Simulation summary

DD-PBE0 on HSE06 geometries gives the Cl_O–F_O complex in monoclinic ZrO2 (space group P21/c) (charge +1, spin 1/2, on the O site with 3 Zr at a mean 2.09 Å and the O site with 3 Zr at a mean 2.09 Å, about C1 symmetry, nucleus: Zr with 7 O at 2.05 to 2.28 Å, 3.18 Å from the atom with the most spin) (remark: hardly checked against measurements for such a metal; the orbital term is left out, and may be large; the isotropic part lacks core polarization) an anisotropic component (A∥ − A_iso)/2 of the ⁹¹Zr hyperfine tensor of -4.09 MHz.